1. Ti3NbAl3 (P63/m, hexagonal): r²SCAN formation energy -0.34 eV per atom
2. Mg2PtIn8 (P4/mmm, tetragonal): r²SCAN states at the Fermi level 0.37 per eV per atom
3. La2RhZn5 (Cmcm, orthorhombic): r²SCAN interband ε2 (0.5 eV) 111, interband ε2 (0.75 eV) 74, interband ε2 (1 eV) 59, interband ε2 (1.25 eV) 40, interband ε2 (1.5 eV) 26, interband ε2 (2 eV) 17
4. NiScIO6 (P-31c, trigonal): r²SCAN hole mass (in the ab plane) 5.6 m_e, hole mass (along c) 2.8 m_e
5. CsPbBiCl6 (P312, trigonal): r2SCAN+rVV10 electron mass (in the ab plane) 0.76 m_e, electron mass (along c) 1.8 m_e
6. HfTa2Sn (P21/m, monoclinic): r²SCAN plasma frequency 3.82 eV, rms Fermi velocity 4.53 ×10⁵ m/s, resistivity times mean free path 16.1 ×10⁻¹⁶ Ω m², lowest plasma frequency 2.37 eV, highest plasma frequency 4.77 eV, resistivity times mean free path along best axis 10.4 ×10⁻¹⁶ Ω m²
7. MgFe2RuC (P4/mmm): r²SCAN magnetic moment 0.00 μB per atom
8. ZrTaGe2Sb2 (P4mm, tetragonal): r²SCAN colour CIELAB (L*) 77, colour CIELAB (a*) 0.00, colour CIELAB (b*) -3, colour CIELAB (C*) 3
9. Ag8Si (I4/mmm, tetragonal): r²SCAN resistivity times mean free path along worst axis 14.6 ×10⁻¹⁶ Ω m²
10. Mg4IrAu2 (R-3m, rhombohedral): r²SCAN states at the Fermi level per eV per atom of its element (Ir 5d) 0.46, states at the Fermi level per eV per atom of its element (Au 5d) 0.037
11. MgMn4S8 (F-43m, cubic): r²SCAN magnetic moment 1.08 μB per atom
12. Eu(TeO3)I (P21/c, monoclinic): r2SCAN+rVV10 energy above hull 0.0 meV/atom, cohesive energy 4.41 eV/atom, density 6.23 g/cm³, formation energy with spin-orbit coupling -1.929 eV/atom